Computed values

LAK ΔSCF on r²SCAN geometries run on amorphous In-Ga-Zn oxide (In:Ga:Zn = 3:2:1), O atom (of those within 4 Å) whose 1s level changes most at an O vacancy (charge +2) (remark: not checked against measurements; a learned potential made the glass; without the cell's charged background, about 0.2 eV higher per unit of positive charge; some sites aren't minima in HSE06; some sites include a lasting rearrangement of the glass) finished: mean shift in O 1s core-electron binding energy (ΔCEBE) across 36 sites, measured from the oxygen average in the defect-free film = 0.39 eV, O 1s core-level binding energy shift relative to the O average in the defect-free film (minimum over 36 sites) = -0.65 eV, ΔBE(O 1s) relative to the O mean in the defect-free film (max of 36 sites) = 1.48 eV, mean O 1s binding-energy shift of the 4 sites coordinated by 2 In and 1 Ga, referenced to the mean for O in the defect-free film = 0.21 eV, mean O 1s core-level binding-energy shift over the 5 sites bonded to 2 In, 1 Ga and 1 Zn (relative to the O mean in the defect-free film) = 0.63 eV, avg. ΔBE(O 1s) (3 sites bonded to 3 In, vs. mean O BE of the defect-free film) = 0.14 eV
HSE06 hybrid DFT run on wurtzite AlN (P63mc), C on N's site next to a vacancy of Al, net spin 1 μB at charge +3 and 0 μB at charge +2 (remark: it has rearranged away from the named sites; the same atoms are lower as another defect; an unsure charge correction; the carrier moves to other atoms on the way, and a lower barrier may exist; such barriers missed their lab check, and real ones can be far lower) finished: Eb,p (classical, CC diagram, q = +2 before capture) = 0.00 eV, Marcus barrier height for hole trapping at the defect with charge +2 = 0.00 eV